{"formula": "low-density amorphous InGaZnO4 (5.53 g/cm³)", "case": "O atom (bonded to 1 In and 2 Ga; 2.78 Å from the defect) at an O vacancy (charge 0; the missing O was bonded to 1 In, 2 Ga and 1 Zn; nearest metals Ga at 1.7 Å, Zn at 1.8 Å, In at 2.4 Å, Ga at 2.5 Å and Ga at 3.4 Å)", "xc": "r²SCAN", "remark": "not checked against measurements; a learned potential made the glass; with the core hole its sign may differ", "initial-state O 1s core-level shift (CLS) from the mean O binding energy in the defect-free film [eV]": 0.07, "initial-state O 1s core-level shift (CLS) from the same atom's binding energy in the pristine structure [eV]": -0.18}